Calculated properties

## amorphous multicomponent oxide with In, Ga and Zn cations in a mole ratio of 5:1:3, O atom (bonded to 1 In, 1 Ga and 2 Zn; 3.57 Å from the defect) at an O vacancy (charge 0; the missing O was bonded to 2 In and 2 Zn; nearest metals In at 1.4 Å, Zn at 1.8 Å, Zn at 2.6 Å, In at 2.6 Å and Zn at 3.1 Å)
r2SCAN results
remark: such values missed their lab check; a learned potential made the glass; the sign means little, as η is near 1
quadrupole coupling C_Q of ¹⁷O: -1.31 MHz
field-gradient asymmetry η: 0.92